DFT results

We ran rev-vdW-DF2//r2SCAN+rVV10 on the reaction SiMe3(NMe2) → C5H14NSi* + H* (by C-H scission, on the surface's metal atoms; SiMe3(NMe2) = (dimethylamino)trimethylsilane) on Cu(100), with half a layer of Cl in fourfold hollows (c(2×2)) (1.01 nm² cell) (remark: not checked against measurements) and found that its reaction energy (from the separated reactants to the adsorbed products) is 0.23 eV.